LiNbO3-type magnesium titanate (R3c, No. 161), strontium on the titanium site (SrTi), substitution level 1/8
functional: PBEsol+U
calculated max. energy gap near E$_{F}$: 2.732 eV
calculated HOMO-LUMO energy gap ΔE$_{HL}$: 0.252 eV
experimental value: undoped MgTiO3 (geikielite, R-3): band gap = 3.7 eV

MgCd$_{3}$Hg$_{3}$S$_{7}$ (P1, No. 1), aluminum on the mercury site (AlHg) (site 1 of 3), substitution level 1/6
functional: HSE06
calculated max. energy gap near E$_{F}$: 1.538 eV
calculated HOMO-LUMO energy gap ΔE$_{HL}$: 0.000 eV

ZnO (Pm-3n), F substituting for O, 1 in 12
functional: HSE06
calculated max. energy gap near E$_{F}$: 2.278 eV
calculated HOMO-LUMO energy gap ΔE$_{HL}$: 0.000 eV
experimental value: undoped ZnO (P63mc): band gap = 3.3 eV (298 K)

WMoS$_{3}$Se, arsenic on the sulfur site (AsS) (site 2 of 3) in a sheet, 16.7% As substitution
functional: r2SCAN
calculated max. energy gap near E$_{F}$: 1.522 eV
calculated HOMO-LUMO energy gap ΔE$_{HL}$: 0.000 eV

Mg2AgGaSe4 (I-42m), Cd substituting for Ag, 1 in 8
functional: HSE06
calculated max. energy gap near E$_{F}$: 2.284 eV
calculated HOMO-LUMO energy gap ΔE$_{HL}$: 0.000 eV

chalcopyrite silver indium telluride, platinum on the indium site (PtIn), substitution level 1/8
functional: TASK
calculated max. energy gap near E$_{F}$: 0.478 eV
calculated HOMO-LUMO energy gap ΔE$_{HL}$: 0.000 eV
experimental value: undoped AgInTe2 (chalcopyrite, I-42d): band gap = 0.96 eV

iron phosphate (P-1, No. 2), neutral hydrogen interstitial ($\mathrm{H_{i}}$), supercell of 36 atoms
functional: HSE06
calculated max. energy gap near E$_{F}$: 1.795 eV
calculated HOMO-LUMO energy gap ΔE$_{HL}$: 0.266 eV
net magnetic moment of the simulation cell (spin only): 1 μB
maximum local spin moment: 4.116 μB

LaAuS2 (Pc), neutral S vacancy (next to 2 Au), 32-atom cell
functional: GW (G0W0@r2SCAN)
calculated max. energy gap near E$_{F}$: 2.934 eV
calculated HOMO-LUMO energy gap ΔE$_{HL}$: 2.934 eV

NaCl-type potassium bromide
functional: HSE12
calculated max. energy gap near E$_{F}$: 5.931 eV
calculated HOMO-LUMO energy gap ΔE$_{HL}$: 5.931 eV
experimental value: band gap = 7.5 eV (NaCl structure, approximate value)

Hg$_{8}$STe$_{7}$ (Fmm2, No. 42), neutral mercury self-interstitial ($\mathrm{Hg_{i}}$), supercell of 32 atoms
functional: HSE06
calculated max. energy gap near E$_{F}$: 0.491 eV
calculated HOMO-LUMO energy gap ΔE$_{HL}$: 0.491 eV

Ca$_{2}$Br$_{3}$Cl (Pm, No. 6)
functional: AM05
calculated max. energy gap near E$_{F}$: 4.549 eV
calculated HOMO-LUMO energy gap ΔE$_{HL}$: 4.549 eV

stannite silver zinc tin sulfide, lead on the tin site (PbSn), substitution level 1/4
functional: optB88-vdW
remark: doubtful
calculated max. energy gap near E$_{F}$: 0.212 eV

Ga$_{6}$Al$_{2}$Se$_{5}$S$_{3}$ (P3m1, No. 156), phosphorus on the sulfur site (PS) (site 2 of 3), substitution level 1/9
functional: HSE06+D3(BJ)
remark: doubtful
calculated max. energy gap near E$_{F}$: 0.694 eV

Zr$_{2}$Pt$_{2}$GaSb (Fdd2, No. 43)
functional: B3PW91
calculated max. energy gap near E$_{F}$: 1.848 eV
calculated HOMO-LUMO energy gap ΔE$_{HL}$: 1.848 eV

Pb$_{4}$F$_{7}$I (Cmcm, No. 63)
functional: DD-PBE0
calculated max. energy gap near E$_{F}$: 4.552 eV
calculated HOMO-LUMO energy gap ΔE$_{HL}$: 4.552 eV

TaS$_{2}$H (R3m, No. 160), phosphorus on the sulfur site (PS) (site 1 of 2), substitution level 1/14
functional: mBEEF
calculated max. energy gap near E$_{F}$: 1.585 eV
calculated HOMO-LUMO energy gap ΔE$_{HL}$: 0.029 eV